Computed values

Q: What does DFT-PBE give for As1 Cu1 F1 Ga1 (I2_12_12_1) (remark: doubtful)?
A: The average distance from the F site to its 4 nearest neighbors is 2.512 angstrom.